Computed values

Formula, Symmetry, Functional, Mean atomic volume [Å^3/atom]
Pb2Pd3S2, "C2/m, #12", r2SCAN, 21.1
ZnY2Ca2N4, "I4/mmm, #139", r2SCAN+rVV10, 15.1